{"compound": "CuNi2O4", "space_group": "Fd-3m", "method": "LDA+U", "remark": "doubtful: a missing or small moment may come from starting with too little spin, or none", "electronic DOS in a window of about ±0.4 eV centered on the Fermi energy [states/eV per atom]": 0.556}
{"compound": "VTaHfC3", "space_group": "#156", "method": "PBEsol", "ΔH_f [eV per atom]": -0.72}
{"compound": "Sc2YN3", "space_group": "I4/mmm", "method": "PBE", "remark": "without LO-TO splitting", "highest Γ-point phonon frequency [cm⁻¹]": 577}
{"compound": "Cd4MnSe5", "space_group": "#160", "system": "under 4 GPa", "method": "PBEsol", "volumetric change [%]": -6.364}
{"compound": "Mo2O3Se3", "space_group": "#35", "system": "under 4 GPa", "method": "PBE", "computed E_gap [eV]": 0.00}
{"compound": "WTa3SSe7", "space_group": "#156", "method": "rev-vdW-DF2", "electronic DOS in a window of about ±0.4 eV centered on the Fermi energy [states/eV per atom]": 0.522}
{"compound": "Cr2MoO9", "space_group": "#65", "method": "PBEsol", "electronic DOS in a window of about ±0.4 eV centered on the Fermi energy [states/eV per atom]": 0.322}
{"compound": "In2Al3P3As2", "space_group": "#160", "system": "+2.4% (0001) biaxial strain, out-of-plane dimension fixed", "method": "GFN1-xTB (tight binding)", "strain-induced change in total energy [meV per atom]": 12.13, "mean in-plane stress σ_∥ (positive = tensile) [GPa]": 3.306}